Calculations on AlRh6LaGe3 [#187] with r2SCAN yield a root-mean-square Fermi velocity of 3.75 10⁵ m/s, a plasma frequency along a of 2.84 eV, a plasma frequency along b of 2.84 eV and a plasma frequency along c of 3.42 eV. Calculations on AlCu2Ni3 [#99] with r2SCAN yield a root-mean-square Fermi velocity of 3.58 10⁵ m/s, a plasma frequency along a of 3.97 eV, a plasma frequency along b of 3.97 eV and a plasma frequency along c of 2.28 eV.